Calculated properties

crystal  case  functional  remark  result
clean ruthenium (0001) surface  reaction Ru(EtCp)2 → C14H17Ru* + H* (by C-H scission; Ru(EtCp)2 = bis(ethylcyclopentadienyl)ruthenium) at a full inhibitor layer of acetylacetone (enol) (bound by Hacac → C5H7O2* + ½ H2; 2.5 per nm²), 10 Pa gas pressure, 1.57 nm² cell  transition-state theory on r2SCAN+rVV10  not checked against measurements; assumes that the H is carried off; from a constrained structure, not a true saddle; the inhibitors move aside, over an unknown barrier; with estimated vibrations  log10 of the site-normalised net rate (s⁻¹) at 150 °C, parallel reactions not considered 1.0; log10 of the site-normalised net rate (s⁻¹) at 250 °C, parallel reactions not considered 0.5; log10 of the site-normalised net rate (s⁻¹) at 350 °C, parallel reactions not considered 0.2
clean tungsten (110) surface  reaction HfCl4 → HfCl4* (between the inhibitors) at a full inhibitor layer of (dimethylamino)trimethylsilane (bound by SiMe3(NMe2) → SiC5H14N* + ½ H2; 2.0 per nm²), 10 Pa gas pressure, 1.48 nm² cell  transition-state theory on rev-vdW-DF2//r2SCAN+rVV10  not checked against measurements; from a constrained structure, not a true saddle; the inhibitors move aside, over an unknown barrier; the top may be a constrained point on the way into the layer; with estimated vibrations  log10 of the site-normalised net rate (s⁻¹) at 150 °C, parallel reactions not considered -3.5; log10 of the site-normalised net rate (s⁻¹) at 250 °C, parallel reactions not considered -2.9; log10 of the site-normalised net rate (s⁻¹) at 350 °C, parallel reactions not considered -3.1
clean copper (111) surface  reaction RuO4 → RuO4* (between the inhibitors) at a full inhibitor layer of butanoic acid (bound by nPrCOOH → C4H7O2* + ½ H2; 6.1 per nm²), 10 Pa gas pressure, 1.48 nm² cell  transition-state theory on r2SCAN+rVV10  not checked against measurements; from a constrained structure, not a true saddle; the adsorbed precursor is ionized, so this holds only at about one per cell; the inhibitors move aside, over an unknown barrier; the top may be a constrained point on the way into the layer; with estimated vibrations  log10 of the site-normalised net rate (s⁻¹) at 150 °C, parallel reactions not considered -10.4; log10 of the site-normalised net rate (s⁻¹) at 250 °C, parallel reactions not considered -8.3; log10 of the site-normalised net rate (s⁻¹) at 350 °C, parallel reactions not considered -6.8
OH-terminated amorphous SiO$_2$ (4.1 OH nm⁻²)  reaction [C2H2O2]H* + RuO4 → [C2H2O2]ORuO2(OH)* at a full inhibitor layer of acetic acid (bound by AcOH + OH* → C2H3O2* + H2O; 3.4 per nm²), 10 Pa gas pressure, 1.45 nm² cell  transition-state theory on rev-vdW-DF2//r2SCAN+rVV10  not checked against measurements; one patch of a glass that a learned potential made; the slab has a lower form; with estimated vibrations  log10 of the site-normalised net rate (s⁻¹) at 150 °C, parallel reactions not considered -10.8; log10 of the site-normalised net rate (s⁻¹) at 250 °C, parallel reactions not considered -8.8; log10 of the site-normalised net rate (s⁻¹) at 350 °C, parallel reactions not considered -7.4
OH-terminated amorphous HfO$_2$ (6.7 OH nm⁻²)  reaction O-H* + HfCp2Cl2 → O-Hf(C5H5)2Cl* + HCl (HfCp2Cl2 = dichlorobis(cyclopentadienyl)hafnium) at a full inhibitor layer of acetylacetone (enol) (bound by Hacac + OH* → C5H7O2* + H2O; 3.3 per nm²), 10 Pa gas pressure, 1.19 nm² cell  transition-state theory on rev-vdW-DF2//r2SCAN+rVV10  not checked against measurements; from a constrained structure, not a true saddle; one patch of a glass that a learned potential made; the final products' energy is unknown; with estimated vibrations  log10 of the site-normalised net rate (s⁻¹) at 150 °C, parallel reactions not considered -36.8; log10 of the site-normalised net rate (s⁻¹) at 250 °C, parallel reactions not considered -29.9; log10 of the site-normalised net rate (s⁻¹) at 350 °C, parallel reactions not considered -25.1
amorphous Al2O3 with 7.2 OH per nm²  reaction O-[C5H15N2Si]* + MoO2Cl2 → O-MoO2Cl* + [C5H15N2Si]Cl at a full inhibitor layer of tris(dimethylamino)(methyl)silane (bound by SiMe(NMe2)3 + H* → SiC5H15N2* + C2H7N; 1.8 per nm²), less one molecule per cell,, 1.11 nm² cell, gas at 10 Pa  transition-state theory on HSE06-D3(BJ)//r2SCAN+rVV10  not checked against measurements; an unconfirmed saddle; one patch of a glass that a learned potential made; the slab has a lower form; with estimated vibrations  log10 of the site-normalised net rate (s⁻¹) at 250 °C, parallel reactions not considered 1.9; log10 of the site-normalised net rate (s⁻¹) at 400 °C, parallel reactions not considered 2.0; log10 of the site-normalised net rate (s⁻¹) at 550 °C, parallel reactions not considered 1.5
amorphous TiO2 with 4.1 OH per nm²  reaction O-H* + HfCl4 → O-HfCl3* + HCl at a full inhibitor layer of trimethoxy(propyl)silane (bound by Si(nPr)(OMe)3 + H* → SiC5H13O2* + CH4O; 2.0 per nm²), 1.46 nm² cell, gas at 10 Pa  transition-state theory on r2SCAN+rVV10  not checked against measurements; from a constrained structure, not a true saddle; one patch of a glass that a learned potential made; the rate leaves out the wait in a deeper state, so may be far too fast; the top may be a constrained point on the way into the layer; with estimated vibrations  log10 of the site-normalised net rate (s⁻¹) at 150 °C, parallel reactions not considered 1.5; log10 of the site-normalised net rate (s⁻¹) at 250 °C, parallel reactions not considered 3.0; log10 of the site-normalised net rate (s⁻¹) at 350 °C, parallel reactions not considered 2.5
Cu$_2$O(100) with a bridging OH density of 5.6 nm⁻², as a model of the native oxide on Cu  reaction Hf(OtBu)4 → Hf(OtBu)3* + OtBu* (with further changes of bonds; Hf(OtBu)4 = tetrakis(tert-butoxo)hafnium), 10 Pa gas pressure, 1.43 nm² cell  transition-state theory on optB88-vdW//r2SCAN+rVV10  r2SCAN+rVV10 missed its lab check on sticking probabilities; crowded by its periodic images; includes a rearrangement of the surface; other bonds change too; the product can fall back, so it assumes a further step that takes 1 s; with estimated vibrations  log10 of the site-normalised net rate (s⁻¹) at 150 °C, parallel reactions not considered -1.2; log10 of the site-normalised net rate (s⁻¹) at 250 °C, parallel reactions not considered -4.6; log10 of the site-normalised net rate (s⁻¹) at 350 °C, parallel reactions not considered -7.0; log10 of the site-normalised net rate (s⁻¹) at 450 °C, parallel reactions not considered -8.6
bare CoSi2(111), ending in a Si-Co-Si trilayer  reaction Hf(NMe2)4 → Hf(NMe2)3* + NMe2* (Hf(NMe2)4 = tetrakis(dimethylamido)hafnium), 1.10 nm² cell, gas at 10 Pa  transition-state theory on r2SCAN+rVV10  this method missed its lab check on sticking probabilities; crowded by its periodic images; the product can fall back, so it assumes a further step that takes 1 s  log10 of the site-normalised net rate (s⁻¹) at 150 °C, parallel reactions not considered -2.5; log10 of the site-normalised net rate (s⁻¹) at 250 °C, parallel reactions not considered -2.0; log10 of the site-normalised net rate (s⁻¹) at 350 °C, parallel reactions not considered -1.7; log10 of the site-normalised net rate (s⁻¹) at 450 °C, parallel reactions not considered -1.5
OH-terminated a-MoO$_3$ (4.1 OH/nm²) as a model for molybdenum native oxide  reaction O-H* + Mo(NtBu)2(NMe2)2 → O-Mo(NtBu)2(NMe2)* + HNMe2 (Mo(NtBu)2(NMe2)2 = bis(tert-butylimido)bis(dimethylamido)molybdenum), 10 Pa gas pressure, 1.46 nm² cell  transition-state theory on HSE06-D3(BJ)//r2SCAN+rVV10  r2SCAN+rVV10 missed its lab check on sticking probabilities; an electron probably moves on adsorption; an upper limit; no saddle was found; one patch of a glass that a learned potential made; the adsorbed molecule is an ion  log10 of the site-normalised net rate (s⁻¹) at 150 °C, parallel reactions not considered 4.2; log10 of the site-normalised net rate (s⁻¹) at 250 °C, parallel reactions not considered 4.1; log10 of the site-normalised net rate (s⁻¹) at 350 °C, parallel reactions not considered 4.1; log10 of the site-normalised net rate (s⁻¹) at 450 °C, parallel reactions not considered 4.0
Si(100)-(2×1) with two H per dimer, one on each dimer atom  reaction Si-H* + Ru(chd)(CO)3 → Si-Ru(CO)3(chd·H)* (Ru(chd)(CO)3 = tricarbonyl(1,3-cyclohexadiene)ruthenium), 10 Pa gas pressure, 1.18 nm² cell  transition-state theory on r2SCAN+rVV10  this method missed its lab check on sticking probabilities; the product can fall back, so it assumes a further step that takes 1 s; the saddle may be that of another motion; with estimated vibrations  log10 of the site-normalised net rate (s⁻¹) at 150 °C, parallel reactions not considered -11.1; log10 of the site-normalised net rate (s⁻¹) at 250 °C, parallel reactions not considered -11.5; log10 of the site-normalised net rate (s⁻¹) at 350 °C, parallel reactions not considered -11.8; log10 of the site-normalised net rate (s⁻¹) at 450 °C, parallel reactions not considered -12.0
Si0.5Ge0.5(100)-(2×1), with one Cl on each dimer atom  reaction Cl* + SiH4 → H* + SiH3Cl, 1.22 nm² cell, gas at 10 Pa  transition-state theory on HSE06-D3(BJ)//r2SCAN+rVV10  r2SCAN+rVV10 missed its lab check on sticking probabilities; one random arrangement of the alloy  log10 of the site-normalised net rate (s⁻¹) at 150 °C, parallel reactions not considered -11.9; log10 of the site-normalised net rate (s⁻¹) at 250 °C, parallel reactions not considered -9.3; log10 of the site-normalised net rate (s⁻¹) at 350 °C, parallel reactions not considered -7.5; log10 of the site-normalised net rate (s⁻¹) at 450 °C, parallel reactions not considered -6.1
non-crystalline Si$_3$N$_4$ with 4.3 surface NH$_2$ and 4.3 surface NH per square nanometer  reaction N-H* + HfCp(NMe2)3 → N-Hf(C5H5)(NMe2)2* + HNMe2 (HfCp(NMe2)3 = (cyclopentadienyl)tris(dimethylamido)hafnium) at a full inhibitor layer of benzenethiol (bound by PhSH + NH2* → C6H5S* + NH3; 3.4 per nm²), 10 Pa gas pressure, 1.16 nm² cell  transition-state theory on ωB97M-V//r2SCAN+rVV10  not checked against measurements; from a constrained structure, not a true saddle; its edge-sharing tetrahedra may be unusually reactive; one patch of a glass that a learned potential made; the final products' energy is unknown; the slab has a lower form; with estimated vibrations  log10 of the site-normalised net rate (s⁻¹) at 150 °C, parallel reactions not considered -77.1; log10 of the site-normalised net rate (s⁻¹) at 250 °C, parallel reactions not considered -63.2; log10 of the site-normalised net rate (s⁻¹) at 350 °C, parallel reactions not considered -53.7
AlN(0001) with every outermost Al atom capped, 75% by NH$_2$ and 25% by NH$_3$  reaction N-H* + MoO2Cl2 → N-MoO2Cl* + HCl, 10 Pa gas pressure, 1.00 nm² cell  transition-state theory on HSE06-D3(BJ)//r2SCAN+rVV10  r2SCAN+rVV10 missed its lab check on sticking probabilities; a higher saddle may lie on the way; a lower path may exist; includes a surface proton's move; other bonds change too; the adsorbed by-product has given its proton to another atom; the polar slab has an unscreened field; the saddle may be that of another motion  log10 of the site-normalised net rate (s⁻¹) at 150 °C, parallel reactions not considered 1.0; log10 of the site-normalised net rate (s⁻¹) at 250 °C, parallel reactions not considered 0.5; log10 of the site-normalised net rate (s⁻¹) at 350 °C, parallel reactions not considered 0.1; log10 of the site-normalised net rate (s⁻¹) at 450 °C, parallel reactions not considered -0.2
clean cobalt (0001) surface  reaction Ru(EtCp)2 → C14H17Ru* + H* (by C-H scission; Ru(EtCp)2 = bis(ethylcyclopentadienyl)ruthenium) at a full inhibitor layer of acetic acid (bound by AcOH → C2H3O2* + ½ H2; 6.8 per nm²), 10 Pa gas pressure, 1.47 nm² cell  transition-state theory on r2SCAN+rVV10  not checked against measurements; an unconfirmed saddle; assumes that the H is carried off; the inhibitors move aside, over an unknown barrier; with estimated vibrations  log10 of the site-normalised net rate (s⁻¹) at 150 °C, parallel reactions not considered -18.2; log10 of the site-normalised net rate (s⁻¹) at 250 °C, parallel reactions not considered -15.0; log10 of the site-normalised net rate (s⁻¹) at 350 °C, parallel reactions not considered -12.8
monoclinic ZrO$_2$($\bar{1}$11), hydroxylated (4.5 bridging OH per nm²)  reaction MoOCl4 → MoOCl3* + Cl*, 10 Pa gas pressure, 1.33 nm² cell  transition-state theory on optB88-vdW//r2SCAN+rVV10  r2SCAN+rVV10 missed its lab check on sticking probabilities; includes a rearrangement of the surface; other bonds change too; the product can fall back, so it assumes a further step that takes 1 s; with estimated vibrations  log10 of the site-normalised net rate (s⁻¹) at 150 °C, parallel reactions not considered 2.4; log10 of the site-normalised net rate (s⁻¹) at 250 °C, parallel reactions not considered 1.9; log10 of the site-normalised net rate (s⁻¹) at 350 °C, parallel reactions not considered 1.6; log10 of the site-normalised net rate (s⁻¹) at 450 °C, parallel reactions not considered 1.2